Calculated properties

formula; space group; functional; result
chalcopyrite magnesium silicon arsenide; -; r2SCAN's bands fitted to HSE06's (with spin-orbit coupling); band gap of the bands used, in HSE06 with spin-orbit coupling 1.76 eV
CaRbSb; P4/nmm; r2SCAN meta-GGA; bulk modulus 19 GPa